LiInTe2 (space group P3m1), (11-20) surface, 9.2 Å film by HSE => calculated bandgap 1.8 eV; vs lab value: bulk LiInTe2 (tetragonal, I-42d): band gap 1.5 eV (direct)
(100)-oriented H₄K₂Pt surface (space group I4/mmm, tetragonal), 14.2 Å film by GGA-PBEsol => surface formation energy 0.3 J/m²
CdTe (space group R3m, rhombohedral), point defect Cl_Te, under +1% of biaxial strain in the (111) plane, 25% Cl by r²SCAN (remark: doubtful) => calculated max. energy gap near E_F 0.946 eV, calculated ε(lowest unoccupied) − ε(highest occupied) 0.000 eV; vs lab value: undoped CdTe (phase not stated): band gap 1.44 eV (298 K, one of two polymorphs)
NbPtS₂Se₄Sn, two-dimensional crystal by LDA => calculated bandgap 0.0 eV
(010)-oriented Cd₅HgS₆ surface (space group Cm, monoclinic), 18.9 Å film by LDA => calculated bandgap 1.1 eV
InGaAl2P3As (space group Cm) by GGA-PBE (remark: doubtful) => total (electronic + ionic) dielectric constant 13
CdMgO₃Zn (space group P3̄m1, trigonal), point defect V_Mg×, 48-atom cell by LDA => calculated max. energy gap near E_F 0.447 eV, calculated ε(lowest unoccupied) − ε(highest occupied) 0.000 eV
(110)-oriented zinc-blende GaN surface, 9.5 Å film by r²SCAN => mean NN distance 1.902 Å, geometric slab thickness excluding atomic radii 7.994 Å, shortest interatomic contact 1.840 Å
ordered CuIn₀.₅Al₀.₅O₂ (space group P3̄m1, trigonal) by GGA-PBEsol => mean atomic volume 12 Å3/atom
Ge3Si3N8 (space group P-6), S substituting for N (next to 3 Ge), 1 in 16 by GGA-PBE (remark: doubtful: it includes the strain energy of another functional's geometry) => energy of substitution 3.3 eV
β-NOTa (space group P2₁/c, monoclinic), point defect C_N, 1 in 8 by GGA-PBEsol => total spin moment per cell 1 μ_B, largest on-site spin moment 0.426 μ_B
ordered Hf₀.₂₅Zr₀.₂₅Ti₀.₅GeSi (space group C222, orthorhombic) by r²SCAN => mean bond length at the Hf site for 10-fold coordination 2.797 Å
(010)-oriented CN₂Ta₃ surface (space group Amm2, orthorhombic), 13.5 Å film by GGA-PBEsol => surface formation energy 3.8 J/m²
2H-SiC (space group P63mc), neutral Si vacancy, 48-atom cell, Si-rich by r²SCAN (remark: doubtful: the cell isn't fully relaxed) => energy of formation 7.7 eV
(100)-oriented Ge₂MoSi₄W₂ surface (space group Fmm2, orthorhombic), 9.2 Å film by PET-OMAD-S (machine-learned potential) => surface formation energy 2.0 J/m²
(100)-oriented Cd₃SSe₂ surface (space group Imm2, orthorhombic), 8.6 Å film by GGA-PBE => electron affinity χ 4.4 eV